With HSE06, we obtain for infinite-layer CuBaO₂ a bulk elastic modulus of 108 GPa. Measurements on CuBaO2 (Im-3m) find a bulk modulus of 114 GPa.